Calculated properties

When TaW [Cmmm] is calculated with revPBE (remark: doubtful: it includes the strain energy of another functional's geometry), the energy relative to the P2/m structure is -9.85 meV/atom.
When monoclinic CaTi$_2$S$_4$ [C2/m] is calculated with LDA (remark: doubtful: it includes the strain energy of another functional's geometry), the energy relative to the P2/m structure is 17.69 meV/atom.